First-principles data

When XeF2 on a free-standing WS2 monolayer (intact molecule, surface coverage 0.72 nm^-2) is calculated with r²SCAN+rVV10, the net Bader charge on the adsorbate is -0.02 e and the vacuum level shift on adsorption is 0.00 eV.

We ran DFT (r2SCAN) on Cd migration by the vacancy mechanism in ZrB2 (P6/mmm) (on Zr's site, paired with a vacancy of Zr) (remark: this method missed its lab check; may not be converged with the cell's size) and found that its activation energy of diffusion at a fixed vacancy concentration is 5.08 eV.